Calculated properties

Crystal & Symmetry & System & Theory & Remark & Surface energy per unit area [J m-2] \\
\hline
Rb$_{2}$CdZn$_{2}$O$_{4}$(110) surface & C2/m, monoclinic & 9.8 Å film & GAM & doubtful: it includes the strain energy of another functional's geometry & 0.37 \\
Pt2NiCu3 & C2/m & (100) surface, 3.9 Å film & PBEsol & - & 2.32 \\